Calculated properties

collision-limit rate theory on CCSD(T)//ωB97X-D3(BJ) predicts that NbH3Cl2 + BH3 → NbH4Cl + BH2Cl (gas-phase ligand exchange) (remark: not checked against measurements; no saddle was found, and the real rate may be far lower; the pair may be trapped as a complex) has a log10 of an upper bound on the rate constant in cm³ molecule⁻¹ s⁻¹ (100 °C, high-pressure limit) of -25.0, a log10 of an upper bound on the rate constant in cm³ molecule⁻¹ s⁻¹ (200 °C, high-pressure limit) of -21.4, a log10 of an upper bound on the rate constant in cm³ molecule⁻¹ s⁻¹ (300 °C, high-pressure limit) of -19.0 and a log10 of an upper bound on the rate constant in cm³ molecule⁻¹ s⁻¹ (400 °C, high-pressure limit) of -17.4.
DFT (r2SCAN) predicts that a zinc–oxygen divacancy (V_Zn–V_O) in wurtzite zinc(II) oxide (net magnetization 1 μB (q = +1), 0 μB (q = 0)) (remark: one charge would lose its carrier to a band; such barriers missed their lab check, and real ones can be far lower) has a classical capture barrier from the configuration-coordinate curves (electron capture at charge +1) of 0.71 eV, a Marcus capture barrier (electron capture at charge +1) of 0.94 eV, a classical capture barrier from the configuration-coordinate curves (hole capture at charge 0) of 0.07 eV and a Marcus capture barrier (hole capture at charge 0) of 0.07 eV.
HSE06 on r2SCAN geometries predicts that an In atom (bonded to 5 O at 2.09 to 2.22 Å) in amorphous In-Zn oxide (In:Zn = 5:1) (defect-free, quenched sample 3) (remark: such values missed their lab check, which had only other elements; a learned potential made the glass) has a quadrupole coupling C_Q of ¹¹⁵In of 264 MHz.
HSE06 ΔSCF on r2SCAN+rVV10 geometries predicts that an Al atom (in C2H6Al; bonded to 2 C, and to 2 O of the surface) of the adsorbed product of the step O-H* + AlMe3 → O-AlMe2* + CH4 on hydroxylated monoclinic HfO2(-111), with 2.3 terminal OH, 2.3 bridging OH and 2.3 H2O per nm² (coverage 0.76 per nm²) (remark: its lab check passed, but had no case like this; its calibration, in a metal, may not carry over; the product may have lower forms) has a core-level Al 2p3/2 binding energy (from the vacuum level of the adsorbate-free surface, calibrated to one measured line) of 77.79 eV.
binary-encounter-Bethe (BEB) theory on G0W0 levels//ωB97X-D3(BJ) predicts that gaseous Ti(C5Me5)H3 (name: trihydrido(pentamethylcyclopentadienyl)titanium) (remark: not checked against measurements) has a total electron-impact ionization cross section at 70 eV of 31.8 Å², a total electron-impact ionization cross section at 100 eV of 30.7 Å², a total electron-impact ionization cross section at 200 eV of 24.1 Å², a total electron-impact ionization cross section at 500 eV of 14.0 Å² and a total electron-impact ionization cross section at 1000 eV of 8.48 Å².
RPBE on r2SCAN geometries predicts that migration of the Mn interstitial in NbC (niobium monocarbide) in Fm-3m, No. 225 (remark: not checked against measurements; the ideal crystal is unstable in this method) has a migration barrier (in all three dimensions) of 1.64 eV and a solution energy at the highest saddle (against bulk Mn) of 6.37 eV.
PW6B95-D3(BJ)//ωB97X-D3(BJ) gives the reactant complex of the gas-phase protolysis Ni(EtCp)2 + N2H4 → Ni(NH2NH)(EtCp) + EtCpH (triplet; EtCpH: 1-ethylcyclopentadiene) (remark: not checked against measurements) an enthalpy at 298 K relative to the separated reactants of -13.1 kJ/mol.
dielectric-dependent range-separated hybrid r2SCAN predicts that Re on Sn's site in free-standing monolayer 1T-SnS2 (remark: a charge is only barely stable; such values missed their lab check) has a transition level above valence band (-1/-2) of 3.49 eV, a transition level below conduction band (-1/-2) of 0.09 eV and a transition level relative to the vacuum level (-1/-2) of -4.54 eV.
PBEsol on rescaled RPBE geometries predicts that an interstitial B atom (B_i) in Fe (iron) in Im-3m, No. 229 (ferromagnetic host, exposed to B2H6 and H2 at 1 bar each, provided no compound precipitates) (remark: the same calculation in RPBE missed its lab check on heats of solution) has a log10 of the solubility in B atoms per host atom (100 °C) of -6.8.
r2SCAN+rVV10 predicts that the etch step (*Ge)(*GeH)2GeH → the surface without it + GeH2(g) (GeH2 leaving, with its neighbour's H) on H-terminated Ge(110) (one H per surface Ge atom) (supercell cross-section 1.36 nm²) (remark: the saddle covers only part of the step) has a Ge-H distance at the transition state (a bond that the reaction forms) of 1.69 Å, a Ge-H distance at the transition state (a bond that the reaction breaks) of 2.37 Å, a Ge-Ge distance at the transition state (a bond that the reaction breaks, shortest of 3) of 2.35 Å, a Ge-Ge distance at the transition state (a bond that the reaction breaks, longest of 3) of 2.88 Å and a lower bound on the transition state's imaginary frequency of 554 cm-1.
DFT (r2SCAN) predicts that HfC (hafnium monocarbide) in Fm-3m, No. 225 (under uniaxial tension along [111], all other stress components relaxed) (remark: past the first instability in r2SCAN) has a shortest Hf-C distance (among the unstrained crystal's neighbours, at the highest stress) of 2.56 Å and a longest Hf-C distance (among the unstrained crystal's neighbours, at the highest stress) of 2.56 Å.
r2SCAN ΔSCF on r2SCAN+rVV10 geometries gives a Si atom (in Cl3Si; bonded to 3 Cl, and to C of the surface) of reacted SiCl4 (split into Cl3Si (on C and Si) and Cl (on Si)) on 4H-SiC (11-20), clean (adsorbed at an areal density of 0.93/nm²) (remark: its lab check passed, but had no case like this; other products may be lower; less sure, as electrons probably drifted into a level that the hole pulls down) a core-level Si 2p3/2 binding energy (from the vacuum level of the adsorbate-free surface, calibrated to one measured line) of 108.65 eV, a core-level Si 2p3/2 binding-energy shift (relative to the substrate's own line) of 3.11 eV and a final-state (screening) part of the Si 2p3/2 shift (relative to the substrate's own line) of 0.38 eV.
DFT (PBEsol) predicts that the band of the bend of OH bonded to Si (the lower in wavenumber of 2 such; 2 modes per cell) at the reacting site before the step O-Ru(C5H5)* + HCOOH → O-Ru(O2CH)* + CpH (earlier: RuCp2 binds at O-H and loses Cp as CpH) on alpha-cristobalite SiO2 (101) surface carrying 4.9 × 10¹⁴ single silanols/cm² (supercell cross-section 1.6 nm²) (remark: not checked against measurements; rough, from few k-points) has an infrared intensity (per cell, summed over both in-plane directions) of 260 km/mol.
r2SCAN+rVV10 predicts that w-Zn0.67Mg0.33O with 4.17% Sn and 4.17% compensating vacancies on the cation sublattice (zero stress, single Zn28Mg16Sn2O48 SQS, lowest-energy unconstrained switching path found, 48 f.u. reversed) has a volume per cation site (at the transition state) of 22.84 Å³, a c/a ratio (at the transition state) of 1.355 and a computed band gap (at the transition state) of 2.03 eV.
ωB97M-V/C-PCM//B3LYP-D4 gives the aqueous oxidation of the Si-Si bond of Si(OH)2-Si on an edge of a ten-atom cage cut from silicon and capped with H, as on a (100) face (a cluster model of silicon) by H2O2 with NH3 (3 further explicit waters, etchant at 1 mol/L, its parts already together, multistep oxidation) (remark: this method missed its lab check) a Gibbs energy barrier at 25 °C (largest rise from the reactants or any minimum reached first) of 53.9 kJ/mol and a log10 of the Eyring rate per bond in s⁻¹ (25 °C, 1 mol/L of preassociated etchant) of 3.4.
harmonic transition-state theory on rev-vdW-DF2 predicts that the reaction SiH3SiH2SiH2* → SiH3SiH2* + SiH2* on Si-terminated Mo5Si3(110) (remark: this method missed its lab check on barriers) has a log10 of the backward rate constant in s⁻¹ (300 °C, per site at unit coverages) of 5.3.